Computed values

With GGA-PBEsol, we obtain for a single Al adatom on α-cristobalite SiO2(101) with 4.9 single silanols per nm² (adsorption only, no surface reaction) (remark: the same calculation in r2SCAN+rVV10 missed its lab check) a binding energy against the free atom (positive if bound) of 0.80 eV.
Calculations on a single Cu adatom on bare Si(100), with buckled dimers (p(2×2)) (unreacted with the surface) with rev-vdW-DF2 (remark: the same calculation in r2SCAN+rVV10 missed its lab check) yield a binding energy against the free atom (positive if bound) of 2.88 eV.
Calculations on an individual iridium atom adsorbed on TiN(111) with a full oxygen adlayer continuing the nitrogen sublattice (adsorption only, no surface reaction) with RPBE (remark: the same calculation in r2SCAN+rVV10 missed its lab check; rests on an intact structure that is metastable against reacting with the surface; an idealized termination) yield a binding energy against the free atom (positive if bound) of 0.90 eV.